DFT results

At the r2SCAN meta-GGA level, AlB3N3P [P3m1] shows a density of states within about 0.2 eV of the Fermi level of 0.089 states/eV per atom.

According to DFT-LDA, MoWP2Br2 [P-6m2] has a density of states within about 0.2 eV of the Fermi level of 0.960 states/eV per atom.

At the LAK level, HfTaGeO6 [Imm2] (at 5 GPa) shows a density of states within about 0.2 eV of the Fermi level of 0.093 states/eV per atom.

At the DFT (PBE) level, GaN [No. 187] shows a density of states within about 0.2 eV of the Fermi level of 0.269 states/eV per atom, a mean Fermi velocity of 4.982 10⁵ m/s and an energy relative to the wurtzite structure of 947.8 meV/atom.